DFT (r2SCAN) run on Pd2Pt4V in C2/m, (100)-oriented surface, slab thickness = 8.6 Å finished: mean distance to the nearest neighbour = 2.654 Å, distance between the film's outermost nuclei = 7.766 Å, shortest distance between two atoms = 2.619 Å
DFT (r2SCAN) run on AgAu2CaZn2 in P-3m1, (11-20)-oriented surface, slab thickness = 8.9 Å finished: mean distance to the nearest neighbour = 2.696 Å, distance between the film's outermost nuclei = 6.660 Å, shortest distance between two atoms = 2.564 Å
DFT-PBEsol run on Ti3In2 in R-3m, (10-11) surface, 11.7 Å film finished: mean distance to the nearest neighbour = 2.797 Å, distance between the film's outermost nuclei = 10.68 Å, shortest distance between two atoms = 2.736 Å
DFT-PBEsol run on CoNi2, (0001)-oriented film, thickness ≈ 12 Å, indexed as {111} in the underlying cubic cell, Fe substituted for the outermost Ni finished: mean distance to the nearest neighbour = 2.445 Å, height between the outermost atoms = 10.09 Å, distance from a replaced site to the nearest atom of the rest of the film = 2.488 Å
DFT (r2SCAN) run on YScAu2Ge2 in P3m1, (11-20) surface, 8.7 Å film finished: mean distance to the nearest neighbour = 2.678 Å, distance between the film's outermost nuclei = 7.038 Å, shortest distance between two atoms = 2.505 Å
DFT-PBEsol run on InSbSn in P6_3mc, (11-20)-oriented surface, slab thickness = 8.5 Å finished: mean distance to the nearest neighbour = 2.953 Å, distance between the film's outermost nuclei = 6.678 Å, shortest distance between two atoms = 2.898 Å
DFT (r2SCAN) run on Hf2GaN in R3m, (11-20) surface, 6.3 Å film finished: mean distance to the nearest neighbour = 2.239 Å, distance between the film's outermost nuclei = 4.805 Å, shortest distance between two atoms = 2.056 Å
DFT (r2SCAN) run on Nb6Ta2Ti in C2/m, (001)-oriented surface, slab thickness = 15.1 Å finished: mean distance to the nearest neighbour = 2.740 Å, distance between the film's outermost nuclei = 13.93 Å, shortest distance between two atoms = 2.585 Å
hybrid DFT (HSE06) run on MgO2 in Pa-3, (110)-oriented surface, slab thickness = 3.4 Å finished: mean distance to the nearest neighbour = 1.619 Å, distance between the film's outermost nuclei = 2.483 Å, shortest distance between two atoms = 1.474 Å
DFT (r2SCAN) run on AuBaMgZn in R3m, (11-20)-oriented surface, slab thickness = 9.4 Å finished: mean distance to the nearest neighbour = 2.835 Å, distance between the film's outermost nuclei = 7.341 Å, shortest distance between two atoms = 2.648 Å
DFT-PBEsol run on ordered HfAs0.5P0.5 in R-3m, (10-10)-oriented surface, slab thickness = 4.3 Å finished: mean distance to the nearest neighbour = 2.617 Å, distance between the film's outermost nuclei = 3.374 Å, shortest distance between two atoms = 2.535 Å
hybrid DFT (HSE06) run on orthorhombic BaCu2Se2, (001)-oriented surface, slab thickness = 10.6 Å finished: mean distance to the nearest neighbour = 2.548 Å, distance between the film's outermost nuclei = 8.690 Å, shortest distance between two atoms = 2.339 Å
hybrid DFT (HSE06) run on Ag2CaS2 in P-3m1, (11-20)-oriented surface, slab thickness = 4.1 Å finished: mean distance to the nearest neighbour = 2.552 Å, distance between the film's outermost nuclei = 2.202 Å, shortest distance between two atoms = 2.511 Å
hybrid DFT (HSE06) run on Br6Tl2Zr in C2/m, (110)-oriented surface, slab thickness = 11.9 Å finished: mean distance to the nearest neighbour = 2.788 Å, shortest distance between two atoms = 2.615 Å
hybrid DFT (HSE06) run on NaPSe3 in C2/m, (110)-oriented surface, slab thickness = 12.0 Å finished: mean distance to the nearest neighbour = 2.329 Å, distance between the film's outermost nuclei = 10.57 Å, shortest distance between two atoms = 2.117 Å
hybrid DFT (HSE06) run on elpasolite CrF6K2Na, (110)-oriented surface, slab thickness = 5.8 Å finished: mean distance to the nearest neighbour = 2.077 Å, distance between the film's outermost nuclei = 5.099 Å, shortest distance between two atoms = 1.859 Å